First-principles data

GW (G0W0 from PBEsol) predicts that LiZnP in F-43m has a computed lowest direct band-gap energy E_dir of 2.409 eV.

PBE+D3(BJ) gives rhombohedral HfSTe in R3m an elastic tensor component C13 of 11.87 GPa, an elastic tensor component C33 of 39.25 GPa, an elastic tensor component C44 of 6.89 GPa and a Voigt-Reuss-Hill Poisson ratio ν_VRH of 0.336.

PET-MAD-S 1.6 (machine-learned potential) predicts that hexagonal tungsten mononitride in P-6m2 (+2.4% biaxial strain in the (0001) plane) has an E_strained − E_unstrained of 17.73 meV per atom and a ⟨σ∥⟩ (tension positive) of 11.23 GPa.

PBE predicts that orthorhombic TiWSi4 in F222 (remark: doubtful: it includes the strain energy of another functional's geometry) has an enthalpy of formation of -0.42 eV/atom.

PBE+D3(BJ) predicts that orthorhombic AlBSb2 in Amm2 has a theoretical density of 5.386 g/cm^3, an average nearest-neighbor distance of 2.392 Å, a cell length a of 5.502 Å, a b lattice parameter of 3.619 Å, a c of 26.14 Å and an average Sb-site bond length (first coordination sphere) of 2.348 Å.

LDA gives a sheet of VReS2Se2 a computed lowest direct band-gap energy E_dir of 1.338 eV.

SevenNet-l3i5 (machine-learned potential) predicts that tetragonal Co2Cu2Al in I4/mmm (remark: doubtful: it relaxed to a cell whose proportions differ from the given one's by over 8%) has a cell volume per atom of 11.6 Å³ per atom.

PBEsol predicts that orthorhombic TiWAs2 in Imm2 (-0.5% biaxial strain in the (010) plane) has an E_strained − E_unstrained of 0.693 meV per atom and a ⟨σ∥⟩ (tension positive) of -1.280 GPa.